Task: estimate the r2SCAN meta-GGA result for Zr4TiZn7 [P-1].
Answer: resistivity times mean free path along worst axis 41.8 ×10⁻¹⁶ Ω m²